Computed values

| Crystal | Symmetry | Case | Theory | Remark | Result |
|---|---|---|---|---|---|
| MgZnSe2 | P-4m2 | point defect Fe_i, alloy with an ordered atomic arrangement | DD-RSH-CAM | - | distance between Fe and its nearest neighbor Se in the +2 charge state 2.51 angstrom; distance between Fe and its nearest neighbor Se in the +1 charge state 2.40 angstrom |
| reaction Rh(CH2CHCHCH2)(Cp)* → Rh(CH2CHCCH2)(Cp)* + H* on Rh(111) | - | - | harmonic transition-state theory on RPBE//rev-vdW-DF2 | an adsorbate's ring lies on the surface, and has nearly left its metal | log10 of the forward rate constant in s⁻¹ at 200 °C 4.5; log10 of the forward rate constant in s⁻¹ at 300 °C 5.9; log10 of the forward rate constant in s⁻¹ at 400 °C 6.8 |